DFT results

Q: What does HSE06 give for O as an interstitial at the interface of CoSi2(111) on Si(111), type B (1.95×10¹⁴ per cm²) (remark: the contact is strongly strained; an idealized interface; the same calculation in r2SCAN failed its lab check)?
A: The E_seg (from bulk Si) is 0.02 eV, the segregation energy from bulk CoSi2 is -0.97 eV and the energy to move the dopant from the silicon interior to the CoSi2 interior is 0.99 eV.